Simulation summary

When a neutral antimony vacancy (VSb) in Cs5CuSb2 (R-3m) (32-atom cell) is calculated with optPBE-vdW, the total magnetic moment per cell is 0.985 μB and the largest local magnetic moment (spin contribution) is 0.029 μB. We ran r2SCAN on Nb8Pb (I4/mmm) and found that its lattice parameter a is 9.961 angstrom, its unit-cell parameter c is 3.402 angstrom, its theoretical density is 9.350 g/cm³, its mean nearest-neighbour (NN) spacing is 2.828 angstrom and its average nearest-neighbor distance around Nb (CN = 14) is 3.086 angstrom. When ordered Al0.125In0.875 (P-6m2) is calculated with vdW-DF3-opt1 (remark: doubtful: it includes the strain energy of another functional's geometry), the heat of formation is 0.07 eV/atom. When Zr2PdSe6 (C2/m) is calculated with r2SCAN, the heat of formation is -1.02 eV/atom. When Sc4PdZnGa2 (R-3m) is calculated with PBEsol, the lowest zone-center optical phonon frequency (negative if imaginary) is 47.53 cm^-1. When a LuWO4(010) slab (P2/c) (11.0 Å film) is calculated with HSE06 (remark: doubtful), the computed bandgap energy is 0.37 eV. We ran GW (G0W0@r2SCAN) on MgP4 (P21/c) and found that its optical absorption threshold at 10 per micron is 2.944 eV, its optical reflectance for 589 nm light is 28.57 %, its real part of the complex refractive index at 589 nm is 3.294, its extinction coefficient at 589 nm is 0.076, its real part of the complex refractive index at 193 nm is 2.665 and its extinction coefficient at 193 nm is 2.440. We ran TASK on Ir2SbAsTe2 (P21) and found that its computed bandgap energy is 0.99 eV. We ran HSE06 on substitutional molybdenum on the niobium site (MoNb) in NbPt5Pd2 (I4/mmm) (1 in 5) and found that its density of electronic states g(E) within roughly 0.4 eV on either side of the Fermi level is 0.672 states/eV per atom. When a sheet of SnMoS3Se (C2/m) (1 layer) is calculated with rVV10 (remark: doubtful), the work function φ is 5.84 eV. We ran SevenNet-0 (machine-learned potential) on a neutral hydrogen interstitial (H_i) in Cu5AlP (P4/mmm) (28-atom cell, from the pure elements) (remark: doubtful: it relaxed to a cell whose proportions differ from the given one's by over 8%) and found that its defect formation enthalpy ΔH_f is 0.54 eV. When an Y2IrSi(010) slab (Amm2) (6.2 Å film) is calculated with HSE06 (remark: doubtful: it includes the strain energy of another functional's geometry), the surface energy σ is 1.38 J/m2. We ran SevenNet-0 (machine-learned potential) on a neutral yttrium vacancy (VY) (site 2 of 2) in CaY2HfP4 (P2/m) (32-atom cell, from the pure elements) and found that its defect formation enthalpy ΔH_f is 5.73 eV. When Mg3SSe2 (Cc) is calculated with r2SCAN+rVV10 (remark: doubtful), the direction-averaged hole mass m_h (harmonic mean) is 0.642 m0. We ran SevenNet-0 (machine-learned potential) on LaBS3 (P21/m) and found that its average volume per atom is 21.9 Å³/atom. We ran PBEsol on Ta6Co12AsP11 (P31m) and found that its density of electronic states g(E) within roughly 0.4 eV on either side of the Fermi level is 0.579 states/eV per atom. When substitutional iodine on the selenium site (ISe) (next to 3 Cu and 1 Hf) in Cu2HfSe2Te (P-1) (1 in 8) is calculated with PBEsol, the energy of substitution is 0.85 eV. We ran LDA on a Ga2AlAs3(100) slab (C2) (6.0 Å film) and found that its surface energy σ is 0.91 J/m2. We ran optB88-vdW on the (001) surface of BaRh4Sn6 (I-42m) (4.8 Å film) and found that its density of electronic states g(E) within roughly 0.2 eV on either side of the Fermi level is 0.598 states/eV per atom. We ran LDA on a neutral Al-on-Ga antisite (site 4 of 5) in Ga5AlP2As4 (Pmm2) (24-atom cell, from the pure elements) (remark: doubtful: it includes the strain energy of another functional's geometry) and found that its defect formation enthalpy ΔH_f is -0.38 eV. We ran HSE03 on a GdCuCd(10-10) slab (P-62m) (6.4 Å film) (remark: doubtful: it includes the strain energy of another functional's geometry) and found that its surface energy σ is 1.25 J/m2. When the (100) surface of LaCu2InGe (P4/nmm) (6.4 Å film) is calculated with PET-OMAD-S (machine-learned potential), the surface energy σ is 1.10 J/m2. When Lu4Se3S (Pm-3m) is calculated with r2SCAN, the computed bandgap energy is 0.00 eV. When a PtNi2Cu3(11-20) slab (P-6m2) (6.4 Å film) is calculated with HSE06 (remark: doubtful: it includes the strain energy of another functional's geometry), the surface energy σ is 1.11 J/m2. When substitutional antimony on the lead site (SbPb) (site 2 of 2) in ordered Rb0.5Na0.5PbAs (P3m1) (1 in 8) is calculated with PBEsol (remark: doubtful), the energy of substitution is 0.28 eV. We ran r2SCAN on substitutional gallium on the indium site (GaIn) (site 1 of 2) in Au12CuIn3 (P4/mmm) (1 in 6) and found that its density of electronic states g(E) within roughly 0.4 eV on either side of the Fermi level is 0.311 states/eV per atom. We ran DD-PBE0 on substitutional lead on the tin site (PbSn) in Ga2SnI6 (R3) (1 in 4) and found that its computed largest energy gap near the Fermi level is 3.137 eV and its computed HOMO-LUMO gap is 3.137 eV. When a neutral N vacancy (site 3 of 4) in V3W3N4 (P4mm) (40-atom cell, from the pure elements) is calculated with rev-vdW-DF2 (remark: doubtful: it includes the strain energy of another functional's geometry), the defect formation enthalpy ΔH_f is 0.78 eV. We ran r2SCAN on a NaAcPo2(11-20) slab (R-3m) (4.8 Å film) and found that its computed lowest direct bandgap is 2.382 eV. When substitutional selenium on the tellurium site (SeTe) (site 3 of 6) in MgCd2Te3 (P3m1) (1 in 18) is calculated with HSEsol, the computed largest energy gap near the Fermi level is 1.716 eV and the computed HOMO-LUMO gap is 1.716 eV. We ran PBEsol on a neutral indium vacancy (VIn) (next to 2 As and 2 Sb) in In2B2As3Sb (Cm) (48-atom cell) and found that its density of electronic states g(E) within roughly 0.4 eV on either side of the Fermi level is 0.105 states/eV per atom. We ran LDA on Nb2CSb (R-3m) and found that its density of electronic states g(E) within roughly 0.4 eV on either side of the Fermi level is 0.641 states/eV per atom.